crystal	space group	case	theory	cell length a [Å]	cell length b [Å]	length of lattice vector c [Å]	density [g/cm3]	⟨d_NN⟩ [Å]	smallest first-neighbour distance of oxygen [Å]
Mg3SnSi2O8	C2/m	+2% biaxial strain in the (100) plane	HSE	11.47	5.943	5.050	3.638	1.791	1.630